Computed values

With r2SCAN, we obtain for HfTi3C2N2 (P4/mmm) an a of 4.392 Å and a lattice constant c of 4.342 Å.

With LDA+SOC, we obtain for Nb$_4$ZnC$_2$P (P$\bar{6}$m2) a density of electronic states g(E) within roughly 0.4 eV on either side of the Fermi level of 0.337 states/eV per atom.

Calculations on SnGeSSe3 (P21/m) with HSE06+D3 yield a computed band gap E$_g$ of 0.90 eV.

Calculations on the Ni$_\text{Fe}^{0}$ defect in FeRhNi$_2$ (I4/mmm) (calculated in a cell of 36 atoms) with PBEsol yield a density of electronic states g(E) within roughly 0.4 eV on either side of the Fermi level of 1.139 states/eV per atom, a spin polarization near E$_F$ of -24.76 %, a total spin magnetic moment of the cell of 41.75 μB and a maximum site-projected spin moment of 2.888 μB.

With PBEsol, we obtain for a (001) thin film of Ti$_5$O$_2$ (thickness ≈ 8 Å, Hf substituted for the outermost Ti) an E$_{vac}$ − E$_F$ of 3.10 eV.

With HSE12s, we obtain for a neutral C interstitial in CaTaGe (P4/nmm) (24-atom cell) a density of electronic states g(E) within roughly 0.4 eV on either side of the Fermi level of 0.188 states/eV per atom.

Calculations on an Ag atom occupying a Mg lattice site in Mg2Rh5ZnB2 (P4/mbm) (1 in every 8 substituted) with PBEsol yield a substitution energy of 1.78 eV.

Calculations on the (010) Co$_2$Ge$_3$ surface (C2/c) (9.9 Å thin film) with r²SCAN+rVV10 yield an E$_{vac}$ − E$_F$ of 4.64 eV.

With PBEsol, we obtain for ZnIn$_2$Se$_4$ (P$\bar{4}$2m) (remark: doubtful) a static relative permittivity of 11.9.

Calculations on ScHf$_2$B$_6$ (P$\bar{3}$1m) with LDA yield a density of electronic states g(E) within roughly 0.4 eV on either side of the Fermi level of 0.177 states/eV per atom.

With PBEsol, we obtain for the (10$\bar{1}$0) LiLaAg$_2$P$_2$ surface (P$\bar{3}$m1) (11.1 Å thin film) a ⟨d$_{NN}$⟩ of 2.568 Å, a slab thickness between the outermost nuclei of 9.667 Å and a shortest interatomic distance d$_{min}$ of 2.407 Å.

With r2SCAN, we obtain for the (110) YNb$_2$Ru$_3$ surface (P4/mmm) (4.4 Å thin film) a surface energy γ of 1.86 J/m².

Calculations on the V$_\text{Al}^{0}$ defect in CuInAl$_4$O$_8$ (F$\bar{4}$3m) (supercell size: 28 atoms, reference: pure elements) with r2SCAN yield a defect formation energy of 7.62 eV.

Calculations on the (110) CdS surface (P4$_2$/mnm) (17.5 Å thin film) with HSE06 yield an ionisation energy of 4.95 eV. When CdS (phase not stated) is measured, the ionisation energy is 6.7 eV (single crystal, (110) face, 1x1 surface).

Calculations on the (100) Sc$_3$Pd$_7$ surface (C2/m) (14.1 Å thin film) with HSE12s yield a computed band gap E$_g$ of 0.00 eV.

Calculations on the (100) Ti$_4$FeNi surface (Cmmm) (8.4 Å thin film) with HISS yield a computed band gap E$_g$ of 0.00 eV.